Simulation summary

crystal	system	functional	remark	dopant segregation energy (mid-film reference, negative when segregation is favored) [eV per La]
isolated slab with 6 metal-atom layers built from bulk P42/nmc Hf0.5Zr0.5O2 in the (101) orientation	indexed on a 3.6 × 3.6 × 5.2 Å cell, Hf and Zr in alternate planes, with 2 H2O taken up on each face, doped with 1 La for Hf and 1 interstitial H per 45 Å² cell, dopants in the second cation layer at the face with the higher vacuum level before doping	LDA on r²SCAN+rVV10 geometries	the same calculation in r2SCAN+rVV10 missed its lab check	-0.758